[DFT (r2SCAN)] Y7Ni2S2 in Imm2 (remark: metallic, and in good metals electrons carry most of the heat): B/G ratio = 1.82, longitudinal wave speed cL = 4.57 km s⁻¹, shear wave velocity = 2.57 km s⁻¹, average sound velocity = 2.86 km s⁻¹, ΘD = 296 K, amorphous limit of the lattice thermal conductivity = 0.65 W m-1 K-1